First-principles data

Calculations on Ba4RhAg in C2/c with r2SCAN+rVV10 yield a shear modulus of 5.6 GPa, a Young's modulus (Y) of 15.0 GPa, a Poisson ratio of 0.33, a mass density of 5.15 g/cm³, a bulk modulus under hydrostatic loading of 13.4 GPa and a universal anisotropy of 7.2.